DFT results

According to PET-OMat-S (machine-learned potential), a sheet of HfNbS4 [P2/m] (1 layer) (remark: doubtful: it includes the strain energy of another functional's geometry) has a formation energy of -1.25 eV/atom.
Experiment gives MgLa (Pm-3m) a formation enthalpy of -0.126 eV/atom (β-brass type, 292 K). According to DFT-PBE, CsCl-type MgLa has a formation energy of -0.12 eV/atom.
According to DFT-PBE, cubic NaBaGa3P4 [P-43m] has a formation energy of -0.12 eV/atom.
According to DFT-r2SCAN, monoclinic TaNbO5 [C2/m] has a formation energy of -2.97 eV/atom.
At the DFT-PBEsol level, K8ZnHgP2As2 [Pm] shows a formation energy of -0.40 eV/atom.
According to rSCAN, In3GaScAlN6 [Cm] (remark: doubtful: it includes the strain energy of another functional's geometry) has a formation energy of -0.68 eV/atom.
According to MACE-MPA-0+D3(BJ) (machine-learned potential), cubic Y4CaCdSe8 [F-43m] has a formation energy of -1.72 eV/atom.
At the DFT-PBE level, trigonal CuGaSSe [P3m1] shows a formation energy of -0.40 eV/atom.
According to revPBE, orthorhombic RhIrO4 [Cmmm] (remark: doubtful: it includes the strain energy of another functional's geometry) has a formation energy of -0.66 eV/atom.
At the PET-MAD-S 1.6 (machine-learned potential) level, tetragonal Hg2ZnSeTe2 [I-4m2] shows a formation energy of -0.35 eV/atom.
According to SevenNet-l3i5 (machine-learned potential), monoclinic Mg2ZnCd3O6 [Cm] has a formation energy of -1.61 eV/atom.
In the lab, RbI (Fm-3m) shows a formation enthalpy of -328 kJ/mol (298 K). At the SevenNet-0+D3(BJ) (machine-learned potential) level, CsCl-type RbI [Pm-3m] shows a formation energy of -1.78 eV/atom.
According to rev-vdW-DF2, ZrPtSi [F-43m] (remark: doubtful: it includes the strain energy of another functional's geometry) has a formation energy of -1.01 eV/atom.
At the MACE-MPA-0+D3(BJ) (machine-learned potential) level, tetragonal Ge2CO2 [I-4m2] shows a formation energy of -0.78 eV/atom.
Experimentally, PbI2 (CdI2 type, P-3m1) has a formation enthalpy of -41.85 kcal/mol (298 K). According to PBE+D3(BJ), 6R-PbI2 [R-3m] has a formation energy of -0.94 eV/atom.
At the DFT-PBE level, monoclinic Cr2TaNbSe8 [Pm] (remark: doubtful: it includes the strain energy of another functional's geometry) shows a formation energy of -0.68 eV/atom.